Simulation summary

| Compound | Symmetry | System | Functional | Strain energy E$_s$ [meV/atom] | Mean in-plane stress σ$_∥$ (positive = tensile) [GPa] |
|---|---|---|---|---|---|
| Mg6SSe2Te3 | Pm | -1.2% biaxial strain in the (100) plane | GGA-PBEsol | 1.529 | -0.708 |